Ir2Ca3Ge4 in C2/m, no. 12, Fe_Ir center, 1 of 8 replaced by PBEsol -> density of states within about 0.4 eV of the Fermi level 0.451 states/eV per atom, spin polarisation near the Fermi level -1.84 %
Al2Zn3Si3N8 in Pm, no. 6, C_N center (site 7 of 8), x_C = 6.25% by HSE12s -> density of states within about 0.4 eV of the Fermi level 0.067 states/eV per atom
Al2ZnY8 in P-1, no. 2, Sr_Y center (next to 2 Al, 10 Y and 1 Zn), 1 of 24 replaced by HSE12 -> density of states within about 0.4 eV of the Fermi level 0.663 states/eV per atom
Ta2Ti2GeSi in P4mm, no. 99, Kr_i⁰ center, supercell size: 24 atoms by r2SCAN -> density of states within about 0.4 eV of the Fermi level 0.534 states/eV per atom
Sr3Rh8B6 in Fmmm, Ga substituting for B (5-fold site), 1 in 12 by r2SCAN -> density of states within about 0.4 eV of the Fermi level 0.270 states/eV per atom
PdPt2Fe8Mn in Pm, no. 6, Fe_Pt⁰ center (next to 11 Fe and 1 Mn), supercell size: 24 atoms by HSE06 (remark: not the ground state) -> density of states within about 0.4 eV of the Fermi level 0.345 states/eV per atom, spin polarisation near the Fermi level -50.54 %, net spin moment of the cell 61.6 μB, largest spin moment on one atom 4.009 μB
ZnPd2Zr3 in P4mm, no. 99, Va_Pd⁰ center (14-fold site), supercell size: 24 atoms by r2SCAN -> density of states within about 0.4 eV of the Fermi level 0.774 states/eV per atom
Pt3RhBa8 in R-3m, no. 166, Ba_i⁰ center, supercell size: 24 atoms by r²SCAN+D3(BJ)-ATM -> density of states within about 0.4 eV of the Fermi level 0.719 states/eV per atom
Ni3PdPtFe3 in P4mm, no. 99, Ag_Pd center, 1 of 4 replaced by HISS (remark: doubtful: the run may have ended in a false, metastable or unconverged electronic or spin state) -> density of states within about 0.4 eV of the Fermi level 0.253 states/eV per atom, spin polarisation near the Fermi level -42.16 %, net spin moment of the cell 52.07 μB, largest spin moment on one atom 3.442 μB
HfTiCN in Pmm2, no. 25, Ti_Hf⁰ center (next to 2 C and 4 N), supercell size: 32 atoms by optB88-vdW -> density of states within about 0.4 eV of the Fermi level 0.303 states/eV per atom
GaNiPt2 in P4/mmm, no. 123 by optB86b-vdW -> density of states within about 0.4 eV of the Fermi level 0.824 states/eV per atom
HfTi3Ge2Si6 in C2, Al substituting for Ge (10-fold site), 1 in 6 by HSE06 -> density of states within about 0.4 eV of the Fermi level 0.295 states/eV per atom